Computed values

We ran MACE-MPA-0+D3(BJ) (machine-learned potential) on trigonal Y2SSeH2 (P-3m1, No. 164) and found that its bulk modulus K is 99 GPa.
When monoclinic Cs3K3BrCl2I3 (Cm, No. 8) is calculated with PET-OMAD-S (machine-learned potential), the bulk modulus K is 12 GPa.
When tetragonal Ag9Pt (P4/mmm, No. 123) is calculated with PBEsol, the bulk modulus K is 131 GPa.
When tetragonal ordered K0.5Na0.5LiSe (P4mm, No. 99) is calculated with SevenNet-l3i5 (machine-learned potential), the bulk modulus K is 26 GPa.
We ran PBEsol on monoclinic K6PbGeSe6 (Cm, No. 8) and found that its bulk modulus K is 17 GPa.
When monoclinic ordered PbSe0.25S0.5Te0.25 (C2/m, No. 12) is calculated with LDA, the bulk modulus K is 59 GPa.
When tetragonal SrRhIrGe2 (I-4m2, No. 119) is calculated with PET-OMat-S (machine-learned potential), the bulk modulus K is 84 GPa.
We ran PBEsol on hexagonal Y2InN (P63/mmc, No. 194) and found that its bulk modulus K is 90 GPa.
We ran optPBE-vdW on tetragonal HfIr2Cu (P4/mmm, No. 123) and found that its bulk modulus K is 221 GPa.
We ran PET-OMat-S (machine-learned potential) on rhombohedral Al5N2P3 (R3m, No. 160) and found that its bulk modulus K is 100 GPa.
When orthorhombic ordered Ta0.5Nb0.5N (Amm2, No. 38) is calculated with PBEsol, the bulk modulus K is 352 GPa.
We ran rVV10 on trigonal Zr2PtS6 (P-3m1, No. 164) and found that its bulk modulus K is 43 GPa.
We ran SevenNet-0 (machine-learned potential) on rhombohedral Ca2BiIO6 (R3, No. 146) and found that its bulk modulus K is 59 GPa.
We ran PBEsol on tetragonal Ti2ZrAl5 (I4/mmm, No. 139) and found that its bulk modulus K is 114 GPa.
When tetragonal HfTi2Au (P4/mmm, No. 123) is calculated with PBEsol, the bulk modulus K is 132 GPa.
When tetragonal BaAg2GaGe (I4mm, No. 107) is calculated with r2SCAN, the bulk modulus K is 60 GPa.
When cubic TaNb6Au (Pm-3, No. 200) is calculated with MACE-MPA-0 (machine-learned potential), the bulk modulus K is 168 GPa.
When rhombohedral Cs3Ag3Sb2 (R-3m, No. 166) is calculated with PBEsol, the bulk modulus K is 18 GPa.
When tetragonal Lu2AsPO8 (I-4m2, No. 119) is calculated with PET-OMAD-S (machine-learned potential), the bulk modulus K is 134 GPa.
When orthorhombic VMo (Imma, No. 74) is calculated with MACE-MPA-0 (machine-learned potential), the bulk modulus K is 264 GPa.
We ran PET-OMat-S (machine-learned potential) on BeCd3STe3 (R3m) and found that its bulk modulus K is 42 GPa.
We ran PET-OMAD-S (machine-learned potential) on trigonal Al3P2As (P3m1, No. 156) and found that its bulk modulus K is 78 GPa.
When Zr4PdAu (Cmmm) is calculated with PBEsol, the bulk modulus K is 133 GPa.
When rhombohedral CsLi2As (R-3m, No. 166) is calculated with PBEsol, the bulk modulus K is 20 GPa.
When rhombohedral Al5B2P2Sb5 (R3m, No. 160) is calculated with PET-MAD-S 1.6 (machine-learned potential), the bulk modulus K is 65 GPa.
We ran PET-MAD-S 1.6+D3(BJ) (machine-learned potential) on Ba2AgP (R3m) and found that its bulk modulus K is 28 GPa.
We ran r2SCAN on monoclinic ordered Mg0.4Cd0.2Hg0.2Zn0.2Te (Cm, No. 8) and found that its bulk modulus K is 40 GPa.
We ran PET-MAD-S 1.6 (machine-learned potential) on orthorhombic Pb3Si3Ge2 (Pmm2, No. 25) and found that its bulk modulus K is 54 GPa.
When monoclinic NiC2N2SeS (Cm, No. 8) is calculated with rVV10, the bulk modulus K is 28 GPa.
We ran PET-OMat-S (machine-learned potential) on Sc2InYN4 (P2/m) and found that its bulk modulus K is 173 GPa.
When rhombohedral ZrMnCo3Cu (R3m, No. 160) is calculated with PBEsol, the bulk modulus K is 178 GPa.
We ran HSE06 on orthorhombic Y2RuPtZn (Imm2, No. 44) and found that its bulk modulus K is 114 GPa.